Simulation summary

When Ruddlesden-Popper Ba2SnO4 (space group I4/mmm) is calculated with r2SCAN, the ΔHf is -2.61 eV atom⁻¹.
We ran r2SCAN on the (110) surface plane of Co2TaIn (space group Fm-3m, no. 225) and found that its vacuum work function is 4.61 eV.
When the (001) surface of NaTh4Co4 (space group Pmmn) (no spin) is calculated with r2SCAN+rVV10, the surface formation energy is 0.30 J/m².
When Heusler Cu2ZrAl (space group Fm-3m, no. 225) is calculated with PBE, the ΔHf is -0.37 eV atom⁻¹.
When CsSrPd3Sb3 (space group Pmmm, no. 47) is calculated with r2SCAN+rVV10, the ΔHf is -0.63 eV atom⁻¹.
We ran PET-MAD corrected by r2SCAN, by classical dynamics on NaMgAlF6 (space group Imma) (element: Na, temperature: 600, vacancies: 2) and found that its log10 of the Na tracer diffusion coefficient (or its upper bound) at 600 K with 2% Na vacancies, from MD with a DFT-corrected potential is -5.80 cm²/s, its base-10 logarithm of the partial ionic conductivity of sodium at 600 K with 2% of Na sites unoccupied (value or upper bound) is -1.15 log₁₀ of S/cm and its activation energy of sodium self-diffusion with 2% vacancies on the sodium sublattice from molecular dynamics with a DFT-corrected interatomic potential is 0.39 eV.
We ran r2SCAN+rVV10 on EuCd2As2 (space group P-3m1, no. 164) and found that its average volume per atom is 24.6 Å^3/atom.
When SrSeO3 (space group P2_1/m, no. 11) is calculated with rev-vdW-DF2, the density is 4.64 g cm⁻³ and the energy relative to competing phases is -119 meV atom⁻¹.
We ran VASP (PBE) on a 2H-AlGaN2 voltage-blocking layer 10 µm thick with 1e16 cm-3 doping and found that its voltage at breakdown is 2140 V, its critical electric field is 3.18 MV/cm, its log₁₀ tunnelling current density at breakdown is -4.96 A/cm² and its electric field for an electron ionisation coefficient of 10⁴ cm⁻¹ is 4.60 MV/cm.
When full-Heusler Rh2TiSn is calculated with r2SCAN, the density is 9.85 g cm⁻³, the energy relative to competing phases is 78 meV atom⁻¹, the cohesive energy of the solid is 5.41 eV atom⁻¹ and the Fermi-level density of states is 0.99 per eV per atom.
We ran r2SCAN on Zn4Ga (space group P-3m1) and found that its ΔHf is 0.05 eV atom⁻¹.
We ran r2SCAN+rVV10 on La3Ac2Ni6Si6 (space group I4/mmm, no. 139) (treated as non-magnetic) and found that its ΔHf is -0.70 eV atom⁻¹.
When BaCu5S4 (space group Cm, no. 8) is calculated with r2SCAN, the density is 5.40 g cm⁻³, the cohesive energy of the solid is 4.01 eV atom⁻¹ and the Fermi-level density of states is 0.407 per eV per atom.
We ran r2SCAN on 3R-CuAlO2 and found that its calculated band gap Eg is 2.24 eV.
We ran r2SCAN on spinel MgSc2Se4 (space group Fd-3m, no. 227) and found that its ΔHf is -1.83 eV atom⁻¹.
We ran PBE on Th5Sn3 (space group P6_3/mcm, no. 193) and found that its density is 10.10 g cm⁻³, its energy relative to competing phases is 14 meV atom⁻¹, its cohesive energy of the solid is 5.60 eV atom⁻¹ and its Fermi-level density of states is 0.63 per eV per atom.